Calculated properties

Within CHGNet 0.3.0+D3(BJ) (machine-learned potential), trigonal Mg3Mn3Se4Te2 (P3m1) (+3% isotropic strain within the (0001) plane) (remark: not the ground state) is found to have a wavenumber of the lowest-lying optical phonon at the Brillouin zone centre (negative if imaginary) of 19.48 cm-1.
Within HSE06, rhombohedral Pb2SnNbO6 (R3m) is found to have a wavenumber of the lowest-lying optical phonon at the Brillouin zone centre (negative if imaginary) of -56.16 cm-1.